With r²SCAN, we obtain for N_O in low-density a-InGaZnO₄ (5.24 g/cm³) (at the oxygen site bound to gallium at 1.86 and 1.88 Å and to zinc at 2.04 Å before defect formation) (remark: a learned potential made the glass; not checked against measurements, and a related check on crystals missed; a single hole may be bound too weakly; one site in one model) an effective U parameter (correlation energy) of 0.85 eV. Calculations on a Si vacancy near the interface of HfO2/SiO2 on Si0.75Ge0.25(001) strained to Si (7.3 Å into the Si0.75Ge0.25 from interface 1, the upper (001) face of Si0.75Ge0.25 against SiO2, at a site bonded to 2 Ge + 2 Si) with HSE (remark: one site in one model; a nearby site is lower; a lower state of another sort isn't counted; not converged with the cell's size; this method missed its lab check) yield a Hubbard U of the defect level, U_eff, with q = +1 as the middle charge state of 0.32 eV and a Hubbard U of the defect level, U_eff, with q = 0 as the middle charge state of 0.37 eV.